Computed values

GGA-PBEsol run on Si(111) surface with all other sites capped by H, band of the rock of SiH3 bonded to Si (2 modes per cell) at the reacting site after the step SiH4(g) → SiH3* + H* (at two neighbouring top atoms (bare Si and bare Si)), 1.2 nm² surface cell (remark: not checked against measurements; the product may have lower forms; rough, from few k-points) finished: infrared intensity per cell, sum of the two in-plane polarizations = 17 km/mol
scalar-relativistic PBE0 run on isolated neutral Ne–Fe atom pair, pair energy minus the sum of the isolated-atom energies, lowest state found (remark: not checked against measurements) finished: two-body interaction energy at 1.6 Å separation = 2.889 eV, two-body interaction energy at 1.8 Å separation = 1.362 eV, two-body interaction energy at 2 Å separation = 0.745 eV, two-body interaction energy at 2.2 Å separation = 0.456 eV, two-body interaction energy at 2.4 Å separation = 0.290 eV, two-body interaction energy at 2.6 Å separation = 0.181 eV
optB88-vdW//r²SCAN+rVV10 run on bare Mo(110), reaction MoO2Cl2 → MoOCl2* + O* at a full inhibitor layer of butanal (bound by butanal → C4H7O* + ½ H2; 5.9 per nm²), 1.54 nm² cell (remark: not checked against measurements; from a constrained structure, not a true saddle; the top may be a constrained point on the way into the layer) finished: apparent activation energy relative to the separated reactants = 0.56 eV, E_TS(inhibited) − E_TS(uninhibited), each at its best site = 5.19 eV
ωB97M-V/SMD//B3LYP-D4 with no outer waters run on [Co(C2F3O2)(H2O)5]⁺(aq), octahedral, quartet, ligand bound by 1 carboxyl O; ligand, in any protonation state: trifluoroacetate finished: Co IAO atomic charge = 1.43 e, intrinsic atomic orbital charge on the trifluoroacetate ligand = -0.81 e, mean q_IAO per H₂O ligand = 0.08 e, intrinsic atomic orbital (IAO) charge of the most positive hydrogen = 0.435 e, spin population at the Co center = 2.80
B3LYP-D4/C-PCM run on the first transition state in the aqueous cleavage of the Si-O bond of Si(NHSiH3)2(OH)-OSiH3 (a cluster model of silicon oxynitride) by HF with H3O⁺, 3 further explicit waters, etchant at 1 mol/L, its parts already together, associative path; at this point: Si-F forms and H transfer finished: internuclear distance of the scissile Si–O bond to the leaving group = 1.618 angstrom, absolute value of the imaginary frequency = 60 cm^-1, Si···F distance for the bond being formed = 2.592 angstrom, bond angle between the attacking and departing groups = 77 degrees
r²SCAN-D4//ωB97X-D3(BJ) run on gas-phase dissociative electron attachment e⁻ + InMe2(NC4H8) → InMe2 + NC4H8⁻, ligand: pyrrolidino (remark: not checked against measurements) finished: thermochemical reaction threshold ΔE(0 K) = 1.91 eV
B2GP-PLYP-D3(BJ)//ωB97X-D3(BJ) run on gas-phase dissociative electron attachment e⁻ + TiCl2(NEt2) → TiCl(NEt2)⁻ (rearranged) + Cl (remark: not checked against measurements; spin-contaminated) finished: thermochemical reaction threshold ΔE(0 K) = 4.44 eV
DD-PBE0 + transition-state theory with r²SCAN prefactors run on a-Ga2O3 with interstitial H, simulation cell of 180 atoms, sample ID 6 (remark: a learned potential made the glass; the activation energy is too high, to judge by measurements) finished: common logarithm of the defect's effective diffusion coefficient in cm² s⁻¹, 100 °C, E_F = E_C, trapping at charge -1 included = -33.3, common logarithm of the defect's effective diffusion coefficient in cm² s⁻¹, 200 °C, E_F = E_C, trapping at charge -1 included = -26.6, common logarithm of the defect's effective diffusion coefficient in cm² s⁻¹, 300 °C, E_F = E_C, trapping at charge -1 included = -22.3, common logarithm of the defect's effective diffusion coefficient in cm² s⁻¹, 400 °C, E_F = E_C, trapping at charge -1 included = -19.2
r²SCAN with HSE06 band edges run on C in Fd-3m, Mn on C's site, with the pure elements as reservoirs (remark: not converged with the cell's size; not checked against measurements) finished: defect formation energy E^f for a mid-gap Fermi level = 7.05 eV, favored charge state for the Fermi level at the gap center = 0.00 e
r²SCAN run on low-density a-InGaZnO4 (ρ = 5.53 g/cm³), In atom (bonded to 4 O; 3.16 Å from the defect) at an O vacancy (charge +2; the missing O was bonded to 1 In, 1 Ga and 1 Zn; nearest metals Zn at 2.4 Å, In at 2.5 Å, Ga at 2.7 Å, Zn at 3.0 Å and In at 3.2 Å) (remark: such values missed their lab check, which had only other elements; a learned potential made the glass) finished: ¹¹⁵In nuclear quadrupole coupling constant (C_Q) = 278 MHz, η (EFG) = 0.28
B2GP-PLYP-D3(BJ)//ωB97X-D3(BJ) run on gaseous TaMeCl3, name: trichloro(methyl)tantalum (remark: not checked against measurements; a ground state's spin is unsure) finished: electron affinity (adiabatic) = 1.32 eV, anion vertical detachment energy = 1.73 eV
r²SCAN run on amorphous In-Ga-Zn oxide (In:Ga:Zn = 1:3:2), Ga atom (bonded to 4 O; 3.71 Å from the defect) at interstitial H (charge +1; as a hydroxyl; nearest metals Ga at 2.4 Å, Zn at 2.5 Å, Ga at 2.9 Å, In at 3.0 Å and In at 3.0 Å) (remark: not checked against measurements; a learned potential made the glass; without the cell's charged background, about 0.2 eV higher per unit of positive charge; with the core hole its sign may differ) finished: initial-state Ga 1s binding energy relative to the average for gallium in the defect-free film = 0.36 eV, ΔE_B(Ga 1s, initial state) with respect to the same site in the defect-free cell = 0.14 eV